Simulation summary

A H dopant on an O site in orthorhombic ordered Mg0.5Zn0.5O [Pmc2_1, No. 26] (ordered alloy, substitution at a 2a site surrounded by 2 magnesium and 2 zinc atoms, on average 1.98 Å away) was studied in HSE06 hybrid DFT, where its d_min(H–Zn), q = +1 equals 1.98 Å and its magnitude of the H displacement from its lattice site for defect charge +1 equals 0.11 Å.